With PET-OMat-S (machine-learned potential), we obtain for the (11-20) surface of InAlPAs [R3m] (16.3 Å film) a γ$_{surf}$ of 0.5 J m-2.
With DFT (LDA), we obtain for a neutral Mo antisite on the S site (site 1 of 6) in ordered MoS$_{1.5}$Te$_{0.5}$ [P3m1] (periodic cell with 36 atoms) (remark: doubtful: the moment doesn't fit the electron count, so bands are partly filled on this k-mesh) a computed energy gap between occupied and unoccupied states of 0.000 eV.
Calculations on substitutional Sb on the Cd site (site 1 of 4) in ordered CdSe$_{0.75}$Te$_{0.25}$ [Cm] (12.5% Sb doping) with DFT-PBE yield an a of 16.58 angstrom, a cell parameter along the b axis of 4.504 angstrom, a lattice parameter c of 7.843 angstrom, a mean dopant-site bond length (CN = 4) of 2.907 angstrom and a relative change in volume per atom of 2.712 %.
With RPBE, we obtain for an Al$_{3}$P$_{2}$As(100) slab [Pmn2$_{1}$] (9.9 Å thick) (remark: doubtful: it includes the strain energy of another functional's geometry) a γ$_{surf}$ of 0.7 J m-2.
With DFT-PBE, we obtain for Br substituting for S (site 4 of 4) in 8H-ZnS [P63mc] (1 in 24) (remark: doubtful: it includes the strain energy of another functional's geometry) a ΔE$_{sub}$ of 2.0 eV.
Calculations on TaW$_{6}$ [C2/m] with DFT-PBEsol yield a minimum distance between any two atoms of 2.720 angstrom.
With DFT-PBE, we obtain for a 3C-SiC(110) slab (H-terminated 4.6 Å slab) a surface formation energy with respect to the bulk and H$_{2}$ molecules of -0.095 J m-2.
With DFT (LDA), we obtain for WZ AlAs a computed max. energy gap near E$_{F}$ of 1.649 eV and a computed energy gap between occupied and unoccupied states of 1.649 eV. When AlAs (zincblende, F-43m) is measured, the band gap is 2.13 eV (300 K).
Calculations on the (100) surface of FeYAsS [P4/nmm] (4.4 Å film) with DFT-PBE yield an E$_{vac}$ − E$_{VBM}$ of 5.1 eV.
With DFT-PBE, we obtain for the (11-20) surface of wurtzite AlN [P63mc] (6.3 Å film) a γ$_{surf}$ of 2.2 J m-2.
With DFT-PBEsol, we obtain for InGa$_{2}$Sb$_{3}$ [Imm2] an incompressibility of 48 GPa.
Calculations on Sr$_{2}$AlIn$_{3}$S$_{8}$ [Pm] with PET-OMat-S+D3(BJ) (machine-learned potential) yield a formation energy from the elements of -1.3 eV atom⁻¹.